Calculated properties

DFT-HSE06 predicts that ScInAl2S6 in R3 has a calculated max. energy gap near E$_{F}$ of 2.974 eV and a calculated energy gap between occupied and unoccupied states of 2.974 eV.